Simulation summary

amorphous InGaZnO4, Zn atom (bonded to 5 O; to 6 O without the defect; 2.58 Å from the defect) at an O vacancy (charge 0; the missing O was bonded to 1 In, 1 Ga and 2 Zn; nearest metals Ga at 1.5 Å, Zn at 1.7 Å, In at 2.3 Å, Zn at 2.6 Å and Zn at 3.3 Å) / LAK on r2SCAN geometries (remark: such values missed their lab check; a learned potential made the glass) / C_Q(⁶⁷Zn): 23.3 MHz